Mn3PdN antiperovskite, (100) facet, top layer Mn2N, then MnPd by r2SCAN => work function Φ 3.6 eV
CaCO3 (P321), (0001) facet, top layer a half layer of Ca, then CO3 by r2SCAN => mean of the two principal surface stresses (tension positive) 0.6 N/m
Ba4SeS3 (Cmmm), vacant Se site, in the growth environment that most promotes this defect by r2SCAN+rVV10 with HSE06 band edges (remark: further charges may be stable) => defect formation energy E^f for a mid-gap Fermi level -1.34 eV
LaPd5 (P6/mmm), (10-11) facet, top layer a half layer of Pd, then Pd and LaPd2 by r2SCAN => surface energy γ 1.5 J m-2